Simulation summary

Compound & System & Method & Remark & Result \\
\hline
amorphous Ta2O5 with 4.7 OH per nm², carrying the product of O-H* + Ru(acac)2(CO)2 → O-Ru(acac)(CO)2* + Hacac & reaction Ru(acac)(CO)2* + H2 → RuH(CO)2* + Hacac, 1.27 nm² cell & optB88-vdW//r2SCAN+rVV10 & not checked against measurements; a lower path may exist; one patch of a glass that a learned potential made; the precursor's own reaction is doubtful; the reference surface relaxed to a lower form; the slab has a lower form & activation barrier (from the adsorbed state) 1.73 eV; transition-state energy (relative to the separated reactants) 1.62 eV \\
a-InGaZnO₄ slab with 6.9 surface OH per nm² & reaction O-H* + Hf(OtBu)4 → O-Hf(OtBu)3* + tBuOH (Hf(OtBu)4 = tetrakis(tert-butoxo)hafnium), cell footprint 2.33 nm² & rev-vdW-DF2//r2SCAN+rVV10 & r2SCAN+rVV10 missed its lab check on barriers; includes a rearrangement of the surface; one patch of a glass that a learned potential made; the adsorbed molecule has a nearly broken bond; the slab has a lower form & activation barrier (from the adsorbed state) 0.19 eV \\
H-terminated Ru(0001) with one H atom in every fcc hollow & reaction Hf(NEtMe)4 → Hf(NEtMe)3* + NEtMe* (Hf(NEtMe)4 = tetrakis(ethylmethylamido)hafnium), cell footprint 1.01 nm² & RPBE//r2SCAN+rVV10 & r2SCAN+rVV10 missed its lab check on barriers; a lower path may exist; crowded by its periodic images & activation barrier (from the adsorbed state) 2.53 eV; transition-state energy (relative to the separated reactants) 3.43 eV \\
bare Mo(110) & reaction C3H9Si* → CH3* + C2H6Si* at a full inhibitor layer of chlorotrimethylsilane (bound by SiMe3Cl → SiC3H9* + Cl*; 2.0 per nm²), 1.54 nm² cell & r2SCAN+rVV10 & this method missed its lab check on layers' densities and losses & activation barrier 0.43 eV \\
TiN(111), with a full layer of O in the places of the next N, and H on one O in three & reaction Mo(PhEt)2 → MoC8H10(H)* + C8H10* (addition of the surface's O-H to its PhEt ligand and its Mo, with what it took from the surface in brackets, in which further bonds part too; Mo(PhEt)2 = bis(ethylbenzene)molybdenum), 1.62 nm² cell & rev-vdW-DF2//r2SCAN+rVV10 & r2SCAN+rVV10 missed its lab check on barriers & activation barrier (from the adsorbed state) 2.07 eV; transition-state energy (relative to the separated reactants) 0.88 eV \\
Si(100)-2×1 fully covered by H–Si–Si–NH₂ dimers with the same orientation along the row & reaction MoOCl4 → MoCl4* + O*, cell footprint 1.18 nm² & optB88-vdW//r2SCAN+rVV10 & r2SCAN+rVV10 missed its lab check on barriers; an electron probably moves on adsorption & activation barrier (from the adsorbed state) 0.94 eV \\
(101) surface of α-cristobalite SiO₂ at a coverage of 4.9 OCH₃ nm⁻² & reaction MoOCl4 → MoOCl4* (with its Mo=O added across a bond of the surface's Si, which opens), cell footprint 1.63 nm² & r2SCAN+rVV10 & this method missed its lab check on barriers & activation barrier (from the adsorbed state) 3.02 eV; transition-state energy (relative to the separated reactants) 2.29 eV \\
Si0.5Ge0.5(100)-(2×1), with one H on each dimer atom & reaction Si-H* + RuCp2 → Si-Ru(C5H5)* + CpH (with further changes of bonds; RuCp2 = bis(cyclopentadienyl)ruthenium), 1.22 nm² cell & r2SCAN+rVV10 & this method missed its lab check on barriers; one random arrangement of the alloy & activation barrier (from the adsorbed state) 1.75 eV; transition-state energy (relative to the separated reactants) 1.17 eV \\
bare cubic TaN(100), distorted & reaction butanal → C4H7O* + H* (by C-H scission, on the surface's metal atoms), 1.54 nm² cell & optB88-vdW//r2SCAN+rVV10 & r2SCAN+rVV10 missed its lab check on barriers; a bond of the adsorbed molecule is much longer than in the gas; a lower path may exist; a structure isn't fully relaxed; its electronic state is in doubt; the ideal slab's distortion is peculiar to this cell & activation barrier (from the adsorbed state) 1.27 eV \\
amorphous HfO2 with 6.7 OH per nm² & reaction SiMe3(NHSiMe3) → SiMe3* + NHSiMe3* (with one of the surface's OH pulled off it and onto the Si, so that the unit has no bond to the surface; SiMe3(NHSiMe3) = hexamethyldisilazane), 1.19 nm² cell & r2SCAN+rVV10 & this method missed its lab check on barriers; one patch of a glass that a learned potential made & activation barrier (from the adsorbed state) 1.21 eV; transition-state energy (relative to the separated reactants) 0.10 eV \\
H/Ge(100)-(2×1) at one H per dimer atom & reaction Ge-H* + HfCl4 → Ge-HfCl3* + HCl, cell footprint 1.28 nm² & optB88-vdW//r2SCAN+rVV10 & r2SCAN+rVV10 missed its lab check on barriers & activation barrier (from the adsorbed state) 1.46 eV; transition-state energy (relative to the separated reactants) 0.83 eV \\
β-Si3N4(0001) with 6.0 OH and 6.0 NH per nm², carrying the product of O-H* + Mo(C6H6)2 → O-Mo(C6H6)(C6H6·H)* & reaction Mo(C6H6)(C6H6·H)* + H2 → Mo(C6H6·H)(H2)* + C6H6 (with the co-reactant's H-H bond parted), cell footprint 1.50 nm² & rev-vdW-DF2//r2SCAN+rVV10 & not checked against measurements; a lower path may exist; a structure isn't fully relaxed; its electronic state is in doubt; the saddle may be that of another motion; the slab has a lower form & activation barrier (from the adsorbed state) 1.02 eV; transition-state energy (relative to the separated reactants) 0.93 eV \\
W(110) surface covered by half a monolayer of oxygen on triply coordinated sites in a (2×1) pattern & reaction RuCp2 → Ru(C5H5)* + C5H5* (RuCp2 = bis(cyclopentadienyl)ruthenium), cell footprint 1.13 nm² & rev-vdW-DF2//r2SCAN+rVV10 & r2SCAN+rVV10 missed its lab check on barriers; a lower path may exist; the saddle may be that of another motion & activation barrier (from the adsorbed state) 1.61 eV; transition-state energy (relative to the separated reactants) 0.99 eV \\
clean (001) surface of C54-TiSi₂ & reaction C4H10O3P* + H2 → BuPO3H2 + H* at a full inhibitor layer of butylphosphonic acid (bound by BuPO3H2 → PC4H10O3* + H*; 3.8 per nm²), cell footprint 1.57 nm² & optB88-vdW//r2SCAN+rVV10 & r2SCAN+rVV10 missed its lab check on layers' densities and losses; a higher saddle may lie on the way; the slab has a lower form & activation barrier (from the adsorbed state) 0.84 eV; transition-state energy (relative to the separated reactants) 0.79 eV \\
clean (110)-oriented NiAl surface & reaction MoOCl4 → MoCl4* + O*, cell footprint 0.92 nm² & rev-vdW-DF2//r2SCAN+rVV10 & r2SCAN+rVV10 missed its lab check on barriers; a higher saddle may lie on the way & activation barrier (from the adsorbed state) 0.48 eV; transition-state energy (relative to the separated reactants) -2.29 eV \\
clean platinum (111) surface & reaction C5H4N* + H2 → pyridine + H* at a full inhibitor layer of pyridine (bound by pyridine → C5H4N* + ½ H2; 4.2 per nm²), cell footprint 1.67 nm² & rev-vdW-DF2//r2SCAN+rVV10 & r2SCAN+rVV10 missed its lab check on layers' densities and losses & activation barrier (from the adsorbed state) 0.44 eV; transition-state energy (relative to the separated reactants) 0.39 eV; largest barrier from a minimum on the path itself 0.53 eV; reaction energy (from the separated reactants to the adsorbed products) -0.29 eV; reaction energy (from the separated reactants to the separated products) 0.63 eV; reaction energy (from the separated reactants to the separated products, with the surface annealed) 0.54 eV \\
clean, unfunctionalized surface of amorphous Al₂O₃ & reaction Ru(PhEt)(Et-chd) → Ru(PhEt)* + Et-chd (Ru(PhEt)(Et-chd) = (1-ethyl-1,4-cyclohexadiene)(ethylbenzene)ruthenium), cell footprint 1.11 nm² & HSE06-D3(BJ)//r2SCAN+rVV10 & r2SCAN+rVV10 missed its lab check on barriers; a higher saddle may lie on the way; a lower path may exist; crowded by its periodic images; includes a rearrangement of the surface; one patch of a glass that a learned potential made; the saddle may be that of another motion & activation barrier (from the adsorbed state) 1.79 eV \\
clean rhodium (111) surface & reaction MoCl5 → MoCl4* + Cl* at a full inhibitor layer of butanethiol (bound by BuSH → C4H9S* + ½ H2; 7.0 per nm²), cell footprint 0.99 nm² & rev-vdW-DF2//r2SCAN+rVV10 & not checked against measurements; a structure isn't fully relaxed; a surface atom is drawn up, over an unknown barrier; from a constrained structure, not a true saddle; its electronic state is in doubt; r2SCAN+rVV10's magnetism here may be an artefact; the adsorbed precursor is ionized, so this holds only at about one per cell & activation barrier (from the adsorbed state) 4.90 eV \\
hydroxylated monoclinic ZrO2(-111), with 4.5 bridging OH per nm², carrying the product of O-H* + Ru(cymene)(chd) → O-Ru(cymene)(chd·H)* & reaction Ru(cymene)(chd·H)* + H2 → RuH(cymene)* + chd·H2, cell footprint 1.33 nm² & rev-vdW-DF2//r2SCAN+rVV10 & not checked against measurements; a lower path may exist & activation barrier (from the adsorbed state) 0.81 eV; transition-state energy (relative to the separated reactants) 0.72 eV \\
amorphous MoO3 with 4.1 OH per nm² (a model of molybdenum's native oxide), carrying the product of O-H* + Ru(EtCp)(NC4H4) → O-Ru(EtCp)* + pyrrole & reaction Ru(EtCp)* + H2 → RuH* + EtCpH, cell footprint 1.46 nm² & HSE06-D3(BJ)//r2SCAN+rVV10 & not checked against measurements; from a constrained structure, not a true saddle; one patch of a glass that a learned potential made; the precursor's own reaction is doubtful & activation barrier (from the adsorbed state) 0.34 eV; transition-state energy (relative to the separated reactants) 0.20 eV \\
bare Cu(111) & reaction MoO2(acac)2 → MoO2(acac)* + acac* (MoO2(acac)2 = bis(acetylacetonato)dioxomolybdenum), 1.48 nm² cell & rev-vdW-DF2//r2SCAN+rVV10 & r2SCAN+rVV10 missed its lab check on barriers; a higher saddle may lie on the way; crowded by its periodic images; the saddle may be that of another motion & activation barrier (from the adsorbed state) 1.49 eV; transition-state energy (relative to the separated reactants) 0.12 eV \\
disordered RuO2 layer on Ru(0001), with 3.8 OH per nm² (a model of ruthenium's native oxide) & reaction Zr(NMe2)4 → C8H23N4Zr* + H* (by C-H scission; Zr(NMe2)4 = tetrakis(dimethylamido)zirconium), 1.57 nm² cell & optB88-vdW//r2SCAN+rVV10 & r2SCAN+rVV10 missed its lab check on barriers; includes a change of the surface's moments; includes a rearrangement of the surface; its electronic state is in doubt; one patch of a glass that a learned potential made & activation barrier (from the adsorbed state) 1.54 eV \\